Computed values

## SrCa₂Mg₂Ga₂ intermetallic (R-3m), (11-20)-oriented surface, 4.8 Å thick film
r²SCAN results
mean nearest-neighbour distance: 2.897 angstrom
film thickness t from the outermost nuclear positions: 2.929 angstrom
minimum interatomic distance: 2.650 angstrom